DFT results

## CsCuF5H in Ama2, No. 40
r2SCAN results
computed E_gap: 1.84 eV

## NaLiH2 in R-3m
HSE06 results
computed E_gap: 5.14 eV

## La2Ir3Pt intermetallic in R-3m, No. 166
r2SCAN results
computed E_gap: 0.00 eV

## SrMgZnTe (strontium magnesium zinc telluride) in F-43m, No. 216
r2SCAN+rVV10 results
computed E_gap: 0.00 eV

## Rb2YInF6 (rubidium yttrium indium fluoride) in Fm-3m, No. 225
HSE06 results
computed E_gap: 4.34 eV

## TlIn2Br3 (thallium indium bromide) in Cmcm, No. 63
HSE06 results
computed E_gap: 1.81 eV

## potassium pyrosulfate in C2/m, No. 12
r2SCAN results
computed E_gap: 5.78 eV

## Cs2PdC2 (cesium palladium carbide) in P-3m1, No. 164
HSE06 results
computed E_gap: 2.58 eV

## barium lutetium tantalate in Fm-3m, No. 225
r2SCAN results
computed E_gap: 3.97 eV

## HgZrTe in P4/nmm
r2SCAN+rVV10 results
computed E_gap: 0.00 eV

## LiLaSn2 intermetallic in Cmcm, No. 63
r2SCAN+rVV10 results
computed E_gap: 0.00 eV

## BeF7N in Cmc2_1, No. 36
HSE06 results
computed E_gap: 5.28 eV

## Ba5Ta4S15 (barium tantalum sulfide) in C2/m, No. 12
HSE06 results
computed E_gap: 1.41 eV

## BaYCuS3 (barium yttrium copper sulfide) in Cmcm, No. 63
HSE06 results
computed E_gap: 2.15 eV

## zinc selenate in Cmcm, No. 63
HSE06 results
computed E_gap: 4.24 eV

## CaTa2O6 in Pnma
GW (G0W0 from r2SCAN) results
computed E_gap: 5.55 eV
measured: CaTa2O6 (phase not stated): band gap = 4.0 eV

## Na6Ba2CdO6 (sodium barium cadmium oxide) in P-31m, No. 162
HSE06 results
computed E_gap: 3.12 eV

## pyrochlore Lu2Ge2O7 in Fd-3m
DD-r2SCANH with spin-orbit coupling results
computed E_gap: 6.47 eV

## GaN4SbZn2 in I-4, No. 82
PBEsol results
computed E_gap: 0.51 eV

## hafnia in Pnma, No. 62
HSE06 results
computed E_gap: 5.48 eV
measured: HfO2 (amorphous): band gap = 5.7 eV (electron energy loss spectroscopy)

## Na2HgCd intermetallic in Fm-3m, No. 225
r2SCAN results
computed E_gap: 0.00 eV

## PbAl2S4 (lead aluminum sulfide) in Cccm, No. 66
HSE06 results
computed E_gap: 3.48 eV

## Li2TiBr6 (lithium titanium bromide) in P-31m, No. 162
HSE06 results
computed E_gap: 2.18 eV

## AgBrTe4Zn4 in Cm, No. 8
r2SCAN+rVV10 results
computed E_gap: 1.62 eV

## GaAlHfS5 (gallium aluminum hafnium sulfide) in P-3m1, No. 164
HSE06 results
computed E_gap: 1.75 eV

## NaSrLaF6 (sodium strontium lanthanum fluoride) in P3, No. 143
r2SCAN results
computed E_gap: 7.39 eV

## rhombohedral perovskite cesium germanium triiodide
HSE06 results
computed E_gap: 1.02 eV
measured: band gap = 1.6 eV

## low-temperature monoclinic barium bismuthate in P2_1/c, No. 14
HSE06 results
computed E_gap: 0.70 eV

## NH4I in P4/nmm
DD-r2SCANH with spin-orbit coupling results
computed E_gap: 5.88 eV

## Ca2TiO4 (calcium titanium oxide) in Pbca, No. 61
DD-r2SCANH results
computed E_gap: 4.73 eV

## KNa2Cu3P2 (potassium sodium copper phosphide) in R-3m, No. 166
HSE06 results
computed E_gap: 1.24 eV

## copper(I) dicyanamide in Cmcm, No. 63
r2SCAN+rVV10 results
computed E_gap: 2.29 eV